| compound | symmetry | system | functional | remark | result |
|---|---|---|---|---|---|
| A-La2O3 | - | Se_{O} defect, site 1a, local environment La: 6, O: 6, mean bond length at the site 2.94 Å | r2SCAN | this charge state isn't settled; may be far off, from a poor partition | Bader charge of the Se atom in charge state +6 1.88 e; Bader charge of the Se atom in charge state +2 -0.23 e |
| tetragonal O2Zr | P42/nmc, no. 137 | Se_{O} defect | r2SCAN | this charge state isn't settled | Bader charge of the Se atom in charge state +6 1.98 e; Bader charge of the Se atom in charge state +2 -0.04 e; Bader charge of the Se atom in charge state 0 -1.03 e; Bader charge of the Se atom in charge state -2 -1.04 e; Bader charge of the Se atom in charge state -4 -1.10 e |